First-principles data

α-cristobalite SiO2(101) with 2.4 OSiMe3 and 2.4 OH per nm², etch step (*O)Si(CH3)3 + HF(g) + HF(g) → (*O)SiF(CH3)2 + CH4(g) + HF(g) (HF replacing CH3, with a second HF as the proton's relay), 1.63 nm² cell / RPBE//r2SCAN+rVV10 (remark: not checked against measurements; a better way to the gas may need less) / total desorption energy of both gaseous products -0.19 eV